Calculated properties

At the GGA-PBEsol level, B2 CoAl (Pm-3m) (+0.75% uniaxial strain along [110]) shows an electrical resistivity at 300 K of 3.8 uOhm cm. As measured, unstrained CoAl (Pm-3m) has a resistivity of 16.6 μΩ cm. At the r2SCAN meta-GGA level, AlB2-type ZrB2 (P6/mmm) (-1% biaxial strain in the (10-10) plane) shows an electrical resistivity at 300 K of 4.9 uOhm cm. Experimentally, unstrained ZrB2 (AlB2 type, P6/mmm) has a resistivity of 9.2 μΩ cm (293 K). At the r2SCAN meta-GGA level, Ag2O (P-3m1) (on the lattice of Ti2O) shows an electrical resistivity at 300 K of 18.0 uOhm cm. At the r2SCAN meta-GGA level, Ir shows an electrical resistivity at 300 K of 4.7 uOhm cm. Measurements on it find a resistivity of 5.3 μΩ cm (fcc, 273 K). At the GGA-PBEsol level, B2 RhAl (Pm-3m) (at 4.5 GPa) shows an electrical resistivity at 300 K of 4.0 uOhm cm. At the GGA-PBEsol level, L12 InPt3 shows an electrical resistivity at 300 K of 20.0 uOhm cm. At the r2SCAN meta-GGA level, body-centered cubic Ta (+3% biaxial strain in the (001) plane, other dimensions held) shows an electrical resistivity at 300 K of 19.6 uOhm cm. Measurements on unstrained Ta (bcc, Im-3m) find a resistivity of 12.4 μΩ cm (293 K). At the GGA-PBEsol level, bcc Rb (+0.8% biaxial strain in the (111) plane) shows an electrical resistivity at 300 K of 14.7 uOhm cm. Experiment gives unstrained Rb (Im-3m) a resistivity of 12.5 μΩ cm (DC). At the r2SCAN meta-GGA level, MoTiN2 (P-6m2) (on the lattice of HfTiN2) (remark: doubtful) shows an electrical resistivity at 300 K of 101.6 uOhm cm. According to r2SCAN meta-GGA, Ca3SiN (Pm-3m) has an electrical resistivity at 300 K of 61.2 uOhm cm. At the GGA-PBEsol level, Ru3Cu (P-6m2) shows an electrical resistivity at 300 K of 9.7 uOhm cm. According to GGA-PBEsol, α-Ti (P6_3/mmc) (-0.8% biaxial strain in the (0001) plane) has an electrical resistivity at 300 K of 45.7 uOhm cm. As measured, unstrained Ti (P63/mmc) has a resistivity of 42 μΩ cm (bulk).